Calculated properties

With r2SCAN+D4, we obtain for Mg$_{2}$ZnAl (space group No. 38) a density of electronic states g(E) within roughly 0.2 eV on either side of the Fermi level of 0.352 states/eV per atom and a ⟨v$_{F}$⟩ of 9.580 10⁵ m/s.
With HSE12s, we obtain for Pt$_{2}$Al$_{3}$ (space group No. 164) (+1% [11$\bar{2}$0] uniaxial strain) a density of electronic states g(E) within roughly 0.2 eV on either side of the Fermi level of 0.154 states/eV per atom.
Calculations on NiCu$_{2}$ (space group No. 12) (at 16 gigapascals) with DFT (PBEsol) yield a density of electronic states g(E) within roughly 0.2 eV on either side of the Fermi level of 0.651 states/eV per atom.
With r2SCAN-L, we obtain for Si2C3 (space group Imm2) (at 1 GPa) a density of electronic states g(E) within roughly 0.2 eV on either side of the Fermi level of 0.131 states/eV per atom.
Calculations on HfCuPb (space group No. 194) (lattice parameters set to HfCuSn values) with DFT (r2SCAN) yield a density of electronic states g(E) within roughly 0.2 eV on either side of the Fermi level of 0.311 states/eV per atom.
Calculations on Ba$_{2}$PtNi$_{3}$ (space group No. 166) (+2% [0001] uniaxial strain) with hybrid DFT (HSE06) yield a density of electronic states g(E) within roughly 0.2 eV on either side of the Fermi level of 0.125 states/eV per atom, a strain energy of 1.873 meV per atom and a uniaxial stress (tension positive) of 1.567 GPa.
With DFT (PBEsol), we obtain for Hf$_{5}$C$_{4}$O (space group No. 166) (lattice parameters set to Ti$_{5}$C$_{4}$O values) a density of electronic states g(E) within roughly 0.2 eV on either side of the Fermi level of 0.242 states/eV per atom, a G$_{H}$ of 274.5 GPa, a Hill Young's modulus E$_{H}$ of 700.4 GPa, an elastic tensor component C$_{11}$ of 880.6 GPa, an elastic tensor component C$_{12}$ of 296.2 GPa and an elastic tensor component C$_{13}$ of 394.0 GPa.
With MS0, we obtain for Hf$_{4}$CrCN$_{4}$ (space group No. 107) a density of electronic states g(E) within roughly 0.2 eV on either side of the Fermi level of 0.248 states/eV per atom, a spin polarization around the Fermi energy of 2.57 % and a largest atomic spin magnetic moment of 2.756 μB.
With DFT (r2SCAN), we obtain for Ti$_{4}$NbC$_{3}$N$_{2}$ (space group No. 166) a density of electronic states g(E) within roughly 0.2 eV on either side of the Fermi level of 0.284 states/eV per atom.
Calculations on ScTa$_{2}$Sn$_{4}$ (space group No. 139) with r2SCAN+D3(BJ)-ATM yield a density of electronic states g(E) within roughly 0.2 eV on either side of the Fermi level of 0.680 states/eV per atom.
Calculations on MgTi$_{3}$Pt$_{4}$ (space group No. 166) with v2-sregTM yield a density of electronic states g(E) within roughly 0.2 eV on either side of the Fermi level of 0.796 states/eV per atom.
With DFT-LDA, we obtain for NbCuAl (space group Imma) (on the lattice of ZrCuAl) a density of electronic states g(E) within roughly 0.2 eV on either side of the Fermi level of 0.616 states/eV per atom.
With GAM, we obtain for TiAuB (space group No. 164) a density of electronic states g(E) within roughly 0.2 eV on either side of the Fermi level of 0.511 states/eV per atom.
With r2SCAN+SOC, we obtain for La₃AuN₃ (space group P4/mmm) (+0.75% uniaxial deformation along [100]) a density of electronic states g(E) within roughly 0.2 eV on either side of the Fermi level of 0.251 states/eV per atom, a strain energy of 0.511 meV per atom and a uniaxial stress (tension positive) of 1.178 GPa.
Calculations on Mg$_{2}$Sn$_{2}$HgTe$_{5}$ (space group No. 8) with hybrid DFT (HSE06) yield a density of electronic states g(E) within roughly 0.2 eV on either side of the Fermi level of 0.189 states/eV per atom.
With DFT (PBEsol), we obtain for Sr$_{2}$Ti$_{2}$As$_{2}$OF$_{2}$ (space group No. 139) a density of electronic states g(E) within roughly 0.2 eV on either side of the Fermi level of 0.415 states/eV per atom.